DFT results

PBEsol ΔSCF on r²SCAN+rVV10 geometries predicts that a surface Ru atom (bonded to 9 Ru, and to Ni of the adsorbate; level with the adsorbate-free surface's top heavy atom) beside the adsorbed product of the step Ni(CO)4 → Ni(CO)3* + CO* on clean Ru(0001) surface (surface coverage 0.99 nm⁻²) (remark: its lab check passed, but had no case like this; the product may have lower forms) has a core-level Ru 3d5/2 binding energy (from the Fermi level, calibrated to one measured line) of 279.79 eV and a core-level Ru 3d5/2 binding-energy shift (relative to the substrate's own line) of -0.21 eV.
r²SCAN ΔSCF on r²SCAN+rVV10 geometries predicts that a surface Ru atom (bonded to 6 Al and 4 Ru, and to C and Al of the adsorbate; 0.2 Å above the adsorbate-free surface's top heavy atom) beside intact adsorbed AlMe2(OiPr) on bare RuAl (110) substrate (surface coverage 1.00 nm⁻²) (remark: its lab check passed, but had no case like this; its calibration, in a metal, may not carry over; at best metastable, as a reacted form is lower) has a core-level Ru 3d5/2 binding energy (from the Fermi level, calibrated to one measured line) of 278.86 eV.
HSE06 ΔSCF on r²SCAN+rVV10 geometries gives a Ru atom (in O3Ru; bonded to 3 O, and to Ge of the surface) of reacted RuO4 (split into O3Ru (on Ge and Si) and O (on Si)) on H-terminated Si0.5Ge0.5(100)-(2×1) (one H per dimer atom) (surface coverage 0.82 nm⁻²) (remark: its lab check passed, but had no case like this; one random arrangement of the alloy; its calibration, in a metal, may not carry over; other products may be lower; less sure, as electrons probably drifted into a level that the hole pulls down; less sure for a transition metal in a compound) a core-level Ru 3d5/2 binding energy (from the vacuum level of the adsorbate-free surface, calibrated to one measured line) of 288.16 eV.
RPBE ΔSCF on r²SCAN+rVV10 geometries gives a Ru atom (bonded to 7 C, and to 4 Mo of the surface) of intact adsorbed (2,4-dimethylpentadienyl)(ethylcyclopentadienyl)ruthenium on clean Mo(110) surface (surface coverage 0.89 nm⁻²) (remark: its lab check passed, but had no case like this; partly dissociated, with a bond stretched by over 18%; its calibration, in a metal, may not carry over; less sure for a transition metal in a compound) a core-level Ru 3d5/2 binding energy (from the Fermi level, calibrated to one measured line) of 279.78 eV.
RPBE ΔSCF on r²SCAN+rVV10 geometries predicts that a Ru atom (in C14H17Ru; bonded to 6 C, and to 3 Ir of the surface) of reacted Ru(EtCp)2 (split into C14H17Ru (on Ir) and H (on Ir)) on clean Ir(111) surface (surface coverage 0.98 nm⁻²) (remark: its lab check passed, but had no case like this; its calibration, in a metal, may not carry over; other products may be lower; less sure for a transition metal in a compound) has a core-level Ru 3d5/2 binding energy (from the Fermi level, calibrated to one measured line) of 279.93 eV.